Computed values

| Compound | Symmetry | Theory | Reflectance at 450 nm [%] | Reflectance at 550 nm [%] | Reflectance at 633 nm [%] | Reflectance at 650 nm [%] |
|---|---|---|---|---|---|---|
| tetragonal La₄Au₃Sb₈ | No. 115 | r2SCAN+rVV10 | 50 | 50 | 47 | 46 |
| Fe2CoAuN | P4/mmm | r2SCAN | 47 | 47 | 50 | 51 |
| orthorhombic Co₂Si | - | r2SCAN | 50 | 55 | 58 | 58 |
| tetragonal Mg₂In₉Ga | No. 123 | r2SCAN | 91 | 91 | 91 | 91 |
| tetragonal BaCo₂B₂ | No. 139 | r2SCAN | 37 | 39 | 40 | 41 |
| orthorhombic SrAl₂Ge₂ | No. 62 | r2SCAN | 57 | 52 | 51 | 50 |
| hexagonal MgTa₃B₈ | No. 191 | r2SCAN | 50 | 51 | 61 | 63 |
| WNi2Pt | Pnma | r2SCAN | 62 | 62 | 61 | 61 |
| Y6Mg23Au | Fm-3m | r2SCAN | 69 | 68 | 69 | 67 |
| hexagonal HfTiSbP | No. 186 | r2SCAN | 45 | 47 | 47 | 47 |
| monoclinic Y₆Si₂AsTe₃ | No. 12 | r2SCAN+rVV10 | 33 | 34 | 36 | 37 |
| BaAuSb | I41md | r2SCAN+rVV10 | 37 | 48 | 54 | 54 |
| monoclinic BaAsN | No. 12 | r2SCAN+rVV10 | 21 | 21 | 33 | 33 |
| tetragonal NbNiPt₅ | No. 123 | r2SCAN | 65 | 58 | 55 | 54 |
| Y6SiSe2S3 | C2/m | r2SCAN | 23 | 22 | 17 | 21 |
| monoclinic SrPdGa | No. 14 | r2SCAN | 51 | 56 | 62 | 63 |